At the r2SCAN molecular dynamics level, one impact of a neutral 25 eV Ar atom on initially bare TiN(100), after adding 8.4 Cl per nm² (normal incidence (polar angle 0°), impact parameter 0.1 Å to the highest atom (Cl), 0.10 Å to Cl 2.2 Å above the top and 0.10 Å to Ti at the top, slab temperature 0 K, depths below the host's topmost atom, negative above) (remark: one trajectory, not a mean) shows a depth of the projectile (at 1.2 fs) of -5.87 Å, a depth of the projectile (at 7.1 fs) of -5.22 Å, a depth of the projectile (at 13.1 fs) of -4.57 Å, a depth of the projectile (at 19.4 fs) of -3.93 Å, a depth of the projectile (at 26.1 fs) of -3.46 Å and a depth of the projectile (at 35.5 fs) of -3.29 Å.

At the r2SCAN+rVV10 level, the band of the antisymmetric Hf-O stretch of O bonded to two Hf (one mode per cell) at the reacting site after the step O-HfCl3* + H2O → O-HfCl2(OH)* + HCl (earlier: HfCl4 binds at O-H and loses Cl as HCl) on OH-terminated amorphous HfO2 (6.7 OH nm⁻²) (cell area 1.2 nm²) (remark: one small patch, and a learned potential made the glass; the product may have lower forms) shows a mean length of the stretching bonds of 1.906 Å and a Cartesian force constant between the bond's two atoms (along the bond) of 23.9 eV/Å².

At the r²SCAN level, Pd migration by the interstitial mechanism in zinc-blende GaP (space group F-43m) (path: the lowest for long-range travel, charge 0) (remark: not checked against measurements) shows a lowest principal value of the saddle's elastic dipole less the ground state's orientation average (positive if it expands the crystal) of -0.1 eV, a middle principal value of the saddle's elastic dipole less the ground state's orientation average (positive if it expands the crystal) of 1.8 eV and a highest principal value of the saddle's elastic dipole less the ground state's orientation average (positive if it expands the crystal) of 3.1 eV.

At the PBE0-D3(BJ) on r2SCAN+rVV10 geometries level, the reaction Nb-O + CH3OH → Nb-OCH3 + H-O of one molecule with one Nb-O bond in a-Nb2O5 (at a typical Nb–O–Nb linkage of 110°, breaking bond 2.05 Å, target Nb bonded to 7 O, leaving O to 2 Nb) (remark: a learned potential made the glass) shows a theoretical gap of the cell at Γ (before the molecule comes) of 4.86 eV and a theoretical gap of the cell at Γ (with the molecule beside it, before it reacts) of 4.87 eV.

At the r2SCAN+rVV10 level, the band of the umbrella of CH3 bonded to Si (3 modes per cell) at the reacting site after the step SiMe3(NMe2) → SiMe3* + NMe2* on bare hexagonal La2O3(0001) (1.2 nm² cell) (remark: not checked against measurements; the product may have lower forms) shows an infrared intensity (per cell, field normal to the surface) of 13 km/mol.

According to r2SCAN+rVV10, the reaction O-H* + Al2Cl6 → O-Al2Cl5* + HCl (first ligand exchange) on hydroxylated α-phase Al2O3(0001) at 15.3 bridging OH per nm² (1.37 nm² supercell) (remark: this method missed its lab check on barriers; a barrierless path may exist; a higher saddle may lie on the way; other bonds change too; the path ends above the lowest product, and the step's own rise may be far lower) has an overall barrier (largest rise from any state to a later one, desorption included) of 1.28 eV.

At the r²SCAN level, Ni in solid solution in TiSi2 (space group Cmcm, #63) (chemical-potential range limited by precipitation of the pure elements or by vacancies forming spontaneously, without other compounds as competing phases) (remark: this method missed its lab check) shows an equilibrium activation energy of diffusion by Ti vacancies, from its most stable site (Ti-rich) of 10.03 eV, an equilibrium activation energy of diffusion by Si vacancies, from its most stable site (Ti-rich) of 1.65 eV, an equilibrium activation energy of diffusion by Ti vacancies, from its most stable site (Si-rich) of 6.50 eV and an equilibrium activation energy of diffusion by Si vacancies, from its most stable site (Si-rich) of 2.36 eV.

According to ωB97M-V//ωB97X-D3(BJ), the product complex of the gas-phase abstraction Al(CH3)3 + O → Al(CH2)(CH3)2 + OH (triplet) (remark: not checked against measurements) has an enthalpy at 298 K relative to the separated reactants of -228.0 kJ/mol.

According to TASK on r2SCAN geometries, In2O3 in the Ia-3 structure with 3.12% substitution of In by Mn (9.5×10²⁰ cm⁻³) (r2SCAN cell dimensions of the dopant-free crystal, periodic neutral dopants on 6-coordinate sites with O ligands, local point group 2, spin-orbit effects excluded) (remark: not checked against measurements; another form is close in energy, and other methods may prefer it; other states lie between the host-like edges) has a theoretical gap between the doped cell's filled and empty bands (at the sampled k-points) of 1.356 eV.

According to LAK on r2SCAN geometries, an O atom (bonded to 3 In; 3.46 Å from the defect) at interstitial H (charge -1; as H on metal; nearest metals Zn at 1.6 Å, In at 1.9 Å, Ga at 2.5 Å, Ga at 3.0 Å and Ga at 3.4 Å) in amorphous phase of In-Ga-Zn-O with 1:1:2 cation stoichiometry (remark: such values missed their lab check; a learned potential made the glass; usually not the lowest form at this charge; includes a lasting rearrangement of the glass) has a quadrupole coupling C_Q of ¹⁷O of 4.81 MHz.

According to transition-state theory on r2SCAN+rVV10, one CO2 molecule in a-As2Se3 (remark: not checked against measurements; a learned potential made the glass; uncertain by an order of magnitude or more; a real film may be far more permeable; in some cells a lower path may be missing, or the top is approximate, as no saddle converged) has a log10 of the permeability in mol/(m s Pa) (dilute gas, 25 °C, median over 5 cells) of -31.3, a log10 of the permeability in mol/(m s Pa) (dilute gas, 200 °C, median over 5 cells) of -25.5 and a log10 of the permeability in mol/(m s Pa) (dilute gas, 400 °C, median over 5 cells) of -22.4.

At the transition-state theory with Eckart tunneling on ωB97M-V//ωB97X-D3(BJ) level, the ligand redistribution BH2CH3(g) + SiH4(g) → BH3(g) + SiH3CH3(g) (remark: not checked against measurements) shows a log10 of the rate constant in cm³ molecule⁻¹ s⁻¹ (100 °C, high-pressure limit) of -24.4, a log10 of the rate constant in cm³ molecule⁻¹ s⁻¹ (200 °C, high-pressure limit) of -22.2, a log10 of the rate constant in cm³ molecule⁻¹ s⁻¹ (300 °C, high-pressure limit) of -20.7 and a log10 of the rate constant in cm³ molecule⁻¹ s⁻¹ (400 °C, high-pressure limit) of -19.6.

According to rev-vdW-DF2, subsurface interstitial B under the Cu(110) surface (1.8 B atoms/nm², most stable site up to 2.15 Å deep) (remark: a host atom moved far off its site) has a largest displacement of a host atom of 1.45 Å and a strain energy of the host lattice of 0.83 eV.

At the level of a mean-field microkinetic model on r2SCAN+rVV10//rev-vdW-DF2 (worse than guessing on published processes), thermal ALD of HfSi on Si-terminated HfSi(210) (axes b < c < a) from Hf(N(CH3)2)3Cp, then SiHCl3, then H2 (doses: 10 Pa for 2 s then 100 Pa for 10 s then 100 Pa for 10 s, with 5 s purges) (remark: this model missed its lab check; the model has no sink for the precursor's carbon, so any that stays limits growth; some by-products' volatility is assumed; no growth of HfSi, with solid Si3N4 favoured; that may be false, as this functional puts deposition too far uphill) shows a net Hf growth per cycle (300 °C) of 0.00 atoms/nm² and a net Si growth per cycle (300 °C) of 0.00 atoms/nm².

According to HSE06 at r2SCAN's lattice, a Si–O defect pair (Si_Ga–O_As) in GaAs (charge state 0, Cs symmetry) has a bond length O-Si (at the defect, 64-site cell, one k-point) of 1.618 Å.

At the rev-vdW-DF2 level, RhCl(CO)2* dissociation to Rh(CO)2* and Cl* on the Al/Rh-terminated RhAl(110) surface at a preadsorbed H coverage of 11.9 nm⁻² (surface cell area 1.01 nm²) (remark: the barrier may be too high, as the path starts above the reactants' lowest state; the saddle has no imaginary mode on a rigid slab) shows a Rh-Cl distance in the transition state (breaking bond) of 2.99 Å, a net Bader charge on the adsorbate in the transition state of -0.66 e and a zero-point correction to the forward barrier of -0.02 eV.

At the ωB97M-V//ωB97X-D3(BJ) level, the gas-phase dissociative ionization e⁻ + CoCp(CO)(NMe3) → CoCp(CO)⁺ + NMe3 + 2 e⁻ (remark: not checked against measurements; a ground state's spin is unsure) shows a thermochemical threshold energy at 0 K of 7.85 eV.

At the harmonic transition-state theory on r2SCAN+rVV10//rev-vdW-DF2 level, the reaction AlCpCl* → Al(Cp)* + Cl* on Al/Cu-terminated η2-CuAl(001) (axes b < c < a) (remark: the same calculation in rev-vdW-DF2 missed its lab check on barriers) shows a log10 of the forward rate constant in s⁻¹ (200 °C) of 8.6, a log10 of the forward rate constant in s⁻¹ (300 °C) of 9.3, a log10 of the forward rate constant in s⁻¹ (400 °C) of 9.8 and a log10 of the backward rate constant in s⁻¹ (300 °C, per site at unit coverages) of 11.4.

According to binary-encounter-Bethe (BEB) theory on Hartree-Fock orbitals with an ωB97M-V threshold, gaseous Ta(NtBu)(NEt2) (name: (tert-butylimido)(diethylamido)tantalum) (remark: not checked against measurements) has a total electron-impact ionization cross section at 8 eV of 1.12 Å², a total electron-impact ionization cross section at 10 eV of 2.16 Å², a total electron-impact ionization cross section at 12 eV of 3.61 Å² and a total electron-impact ionization cross section at 15 eV of 6.33 Å².

According to LDA on r2SCAN+rVV10 geometries, a shorted capacitor of polar (Pca21) Hf0.5Zr0.5O2 (001) between O-ended RuO2(100) electrodes (8 cation planes thick, ordered alloy, rutile RuO2 strained to fit the film, abrupt single-domain model, polarization counted from cubic fluorite, with 1/2 O removed and 1/2 N added for each outermost cation at its top interface, polarized away from the top interface) (remark: not checked against measurements; an electrode reconstructed; sensitive to spin; sensitive to spin in the reference capacitor; the reference film became distorted at an interface) has a shift of the top interface's electron barrier from the stoichiometric interface's of -0.71 eV.

According to RPBE//rev-vdW-DF2, the reaction SiH3N(CH3)2* → SiH2N(CH3)2* + H* on Si-terminated TaSi2(10-12) precovered with 15.7 F per nm² (1.53 nm² cell) (remark: the surface itself rearranges; the layer rearranges into a lower form than its reference; it may split as it lands; the layer has a lower arrangement that the search missed; the barrier may be too high, as the path starts above the reactants' lowest state; counts from the reactant's rearranged layer; the top may be too high, as its layer is in a higher form than the reactant's; the search may have missed a lower arrangement of the layer; may include a further rebuilding of the surface) has an activation barrier from the adsorbed reactant of 1.62 eV.

According to r2SCAN with semicore states, an O atom (bonded to 1 In, 1 Ga and 2 Zn at 1.83 to 2.33 Å) in amorphous In-Ga-Zn oxide (In:Ga:Zn = 1:3:6) (defect-free, quenched sample 5) (remark: such values missed their lab check; a learned potential made the glass) has a quadrupole coupling C_Q of ¹⁷O of 3.27 MHz.

At the transition-state theory on HSE06-D3(BJ)//r2SCAN+rVV10 level, the etch step (*O)SiF2(CH3) + HF(g) + H2O(g) → *OH + H2O(g) + SiF3(CH3)(g) (HF breaking the last Si-O back bond, with H2O as the proton's relay) on hydroxylated α-cristobalite SiO2(101) (4.9 OH/nm², single silanols) (1.63 nm² surface cell) (remark: r2SCAN+rVV10 missed its lab check on barriers; the products lie above the transition state) shows a log10 of the rate constant of crossing the barrier in s⁻¹ (from the adsorbed state, 25 °C) of -5.5, a log10 of the rate constant of crossing the barrier in s⁻¹ (from the adsorbed state, 250 °C) of 2.1 and a log10 of the rate constant of crossing the barrier in s⁻¹ (from the adsorbed state, 600 °C) of 6.2.

At the CCSD(T)//ωB97X-D3(BJ) level, the gas-phase dissociative electron attachment e⁻ + HfCp(NMe2) → Hf(NMe2) + Cp⁻ (remark: not checked against measurements) shows a thermochemical threshold energy at 0 K of 2.36 eV.

At the PBEsol on r2SCAN geometries level, Mg migration by the vacancy mechanism in Mo3Al (space group Pm-3n) (on Mo's site, paired with a vacancy of Mo) (remark: the same calculation in r2SCAN missed its lab check; an upper bound) shows an activation energy of diffusion at a fixed vacancy concentration of 2.74 eV.

At the HSE level, CO_S in free-standing monolayer 1T-HfS2 (remark: the same atoms are lower as another defect; such sites, shapes and spins missed their lab check) shows a net spin moment (charge +2) of 0.0 μB, a net spin moment (charge +1) of 1 μB, a net spin moment (charge 0) of 0.0 μB, a net spin moment (charge -1) of 1 μB and a net spin moment (charge -2) of 0.0 μB.

At the HSE level, a Ce atom occupying a Zr lattice site (Ce_Zr) in ordered Hf0.5Zr0.5O2 (space group P2_1, #4) (alloy with ordered site occupancies) (remark: a charge may not be stable; the carriers may be the host's own; a further charge may be stable; not checked against measurements) shows a lowest stable charge of -2 e.

According to PBE0-D3(BJ) on r2SCAN+rVV10 geometries, one Cl2 molecule in a-TiSi2O6 (at one cell's bottleneck, in a ring of 2 Ti, 4 Si and 6 O atoms, centred 2.27 Å from the nearest atom of the undisturbed glass, closest contact Cl to O 2.69 Å) (remark: not checked against measurements; a learned potential made the glass; bonds of the glass change; for the intact gas, which may also react with the glass) has a barrier to permeation (highest point of the easiest path through the glass, relative to the free gas) of 1.67 eV and a barrier to diffusion (highest point of the easiest path through the glass, relative to the lowest site) of 2.25 eV.

According to ωB97X-D3(BJ), a ligand-exchange intermediate for AlH(C2H5)2(g) + BH3(g) → AlH2(C2H5)(g) + BH2CH2CH3(g) (2S+1 = 1, both reactant-side and product-side bonds present) has a B-C distance (bond that the reaction forms) of 1.69 Å and a B-C Mayer bond order (bond that the reaction forms) of 0.78.

According to optB88-vdW//rev-vdW-DF2, the reaction Ni(tmeda)Cl2(g) + 3 SiH4(g) → NiSi2(s) + tmeda(g) + SiCl2(g) + 6 H2(g) (tmeda: tetramethylethylenediamine) (remark: this method missed its lab check, putting depositions too far uphill) has an electronic reaction energy of -0.53 eV, a reaction free energy with each gas at 1 bar (200 °C) of -3.24 eV, a reaction free energy with each gas at 1 bar (300 °C) of -3.74 eV and a reaction free energy with each gas at 1 bar (400 °C) of -4.25 eV.

According to ωB97M-V/SMD//B3LYP-D4, the Si-N cleavage reaction in silicon nitride wet etching by aqueous NH2O⁻ (model cluster SiF3-NHSiH3) (plus 3 explicit H2O, etchant conc. 1 M, proceeding associatively) (remark: this method missed its lab check) has a Gibbs energy of the second transition state relative to the separated reactants (Si-O forms, 25 °C) of -20.1 kJ/mol.

At the HSE level, an Au atom occupying a Zr lattice site (Au_Zr) in monoclinic ZrO2 (charge +2, spin 1/2, about C1 symmetry, nucleus: O with 3 Zr at 2.17 to 2.24 Å, with the most spin) shows a principal ¹⁷O hyperfine value (smallest in size) of 73.5 MHz, a principal ¹⁷O hyperfine value (middle in size) of 74.1 MHz, a principal ¹⁷O hyperfine value (largest in size) of -293 MHz and a core-polarization part of the isotropic ¹⁷O hyperfine coupling of 105 MHz.